Computed values

When Au_{Si} in hafnon (hafnium(IV) silicate) is calculated with r²SCAN, the net atomic charge of Au from Bader analysis, defect charge state +1 is 1.51 e, the net atomic charge of Au from Bader analysis, defect charge state 0 is 1.34 e, the net atomic charge of Au from Bader analysis, defect charge state -1 is 1.14 e, the net atomic charge of Au from Bader analysis, defect charge state -2 is 0.86 e and the net atomic charge of Au from Bader analysis, defect charge state -3 is 0.44 e.
When Au_{In} in cubic ordered In0.25Al0.75As (P-43m, #215) (atomically ordered alloy) is calculated with r²SCAN (remark: this charge state isn't settled), the net atomic charge of Au from Bader analysis, defect charge state +1 is -0.19 e and the net atomic charge of Au from Bader analysis, defect charge state 0 is -0.22 e.
When Au_{Nb} in B-diniobium pentoxide is calculated with r²SCAN, the net atomic charge of Au from Bader analysis, defect charge state +4 is 1.83 e, the net atomic charge of Au from Bader analysis, defect charge state +3 is 1.80 e, the net atomic charge of Au from Bader analysis, defect charge state 0 is 1.85 e, the net atomic charge of Au from Bader analysis, defect charge state -2 is 1.39 e, the net atomic charge of Au from Bader analysis, defect charge state -3 is 1.14 e and the net atomic charge of Au from Bader analysis, defect charge state -4 is 0.66 e.
We ran r²SCAN on Au on Al's site in Al8SbAs7 (F-43m) (an ordered alloy, on the 16e site with 3 As + 1 Sb neighbours at a mean 2.49 Å) and found that its net atomic charge of Au from Bader analysis, defect charge state 0 is -0.31 e, its net atomic charge of Au from Bader analysis, defect charge state -1 is -0.35 e and its net atomic charge of Au from Bader analysis, defect charge state -2 is -0.38 e.
We ran r²SCAN on Au_{i} in zinc monoselenide and found that its net atomic charge of Au from Bader analysis, defect charge state +1 is -0.12 e.